DFT results

1. (0 0 1)-oriented Pt5TaSi surface in P4/mmm: r2SCAN surface formation energy 1.31 J/m2